DFT results

When the (100) surface of TbIr2B2 in Fddd (8.7 Å film) is calculated with PET-OMat-S (machine-learned potential), the γ_surf is 1.7 J/m2.

When Y3Sc3In2N8 in P2/m is calculated with mBEEF, the orientationally averaged effective hole mass (harmonic average) is 0.497 m_e.

When the MoW2Ta2(0001) surface in R-3m, #166 (thickness t = 13.7 Å) is calculated with HSE06 hybrid DFT, the work function is 3.7 eV.

When SnInHf4 in P4/mcc, #124 is calculated with r2SCAN meta-GGA, the cell length a is 6.922 Å, the unit-cell edge length c is 5.556 Å, the crystal density is 11.82 g/cc, the mean nearest-neighbour distance is 2.868 Å and the minimum nearest-neighbour distance is 2.778 Å.

When Pt3IrEu2 in R-3m, #166 is calculated with GGA-PBEsol, the total magnetic moment per atom is 2.3 μB per atom.

When a (110) film of AgZnTe2 (about 9 Å thick, with Se for the outermost Te) is calculated with r2SCAN meta-GGA (remark: doubtful: the cells may differ in a second way, such as a distortion that only some of them made, so their differences needn't come from the stated change), the work function is 5.5 eV.

We ran SG4 on V_Pt[0] (next to 2 Cu and 10 Pt) in CuPt8 in I4/mmm, #139 (27 atoms/cell) and found that its electronic DOS in a window of about ±0.4 eV centered on the Fermi energy is 1.329 states/eV per atom.

We ran SCAN+rVV10 on a neutral Cd interstitial in Cd5ZnS3Te3 in Cm (36-atom cell) (remark: doubtful) and found that its net magnetic moment of the simulation cell (spin only) is 0.248 Bohr magnetons and its largest on-site spin moment is 0.049 Bohr magnetons.

When AgW3 in Immm, #71 is calculated with GGA-PBEsol, the formation enthalpy is 0.5 eV atom⁻¹.

When FeVSb in P63/mmc, #194 is calculated with HSE06 hybrid DFT, the calculated band-gap energy is 0.0 eV.

When the GaAgAu2Sc4(11-20) surface in R-3m, #166 (thickness t = 9.5 Å) is calculated with r2SCAN meta-GGA, the electronic DOS in a window of about ±0.2 eV centered on the Fermi energy is 0.753 states/eV per atom.

When B_Si in Mg2SiO4 in P-3m1, #164 (1 out of 6) is calculated with HSE06 hybrid DFT (remark: doubtful: it includes the strain energy of another functional's geometry), the substitution energy E_sub is 4.3 eV.

When B_C in Zr8C3N4O in R-3m, #166 (1 out of 6) is calculated with GGA-PBEsol, the substitution energy E_sub is 0.8 eV.

We ran HSE06 hybrid DFT on the (11-20) surface of Sc2PBi in R-3m (3.8 Å film) (remark: doubtful: this k-mesh is coarse for a metal) and found that its EA is 3.7 eV.

We ran MS0 on Ta3VPt4 in Fmm2 and found that its total magnetic moment per atom is 0.1 μB per atom.

When Cr_Ti in 1T-TiTe2 in P-3m1, #164 (1 out of 9) is calculated with rev-vdW-DF2, the substitution energy E_sub is 1.8 eV.

We ran GGA-PBEsol on v_Co[0] in CoMoV2 in Fm-3m, #225 (32 atoms/cell) and found that its electronic DOS in a window of about ±0.4 eV centered on the Fermi energy is 1.139 states/eV per atom, its electron spin polarization in an energy window around E_F is 14.65 %, its net magnetic moment of the simulation cell (spin only) is 4.188 Bohr magnetons and its largest on-site spin moment is 0.548 Bohr magnetons.

We ran HSEsol on the (100) surface of BiInO3 in Pna21 (6.0 Å film) and found that its calculated E_g^dir is 3.749 eV.

When MoNb2SiGe in Pmc21, #26 is calculated with GGA-PBEsol, the V/N is 16 Å³/atom.

We ran HSE06 hybrid DFT on GaIn5Te4Se2 in P3m1, #156 and found that its electronic DOS in a window of about ±0.4 eV centered on the Fermi energy is 0.358 states/eV per atom.

We ran DFT-LDA on As_Bi[0] in BiPd5As in P4/mmm, #123 (28 atoms/cell) and found that its electronic DOS in a window of about ±0.4 eV centered on the Fermi energy is 0.523 states/eV per atom.

We ran optB88-vdW on Y5Co2Pt in Fmmm and found that its electronic DOS in a window of about ±0.4 eV centered on the Fermi energy is 0.932 states/eV per atom.

We ran r2SCAN+rVV10 on the Al5Fe(001) surface in Pmma, #51 (thickness t = 20.8 Å) and found that its work function is 4.4 eV.

When the (10-10) surface of Ti2NSb in P63/mmc (13.9 Å film) is calculated with HSE06 hybrid DFT, the work function is 3.5 eV.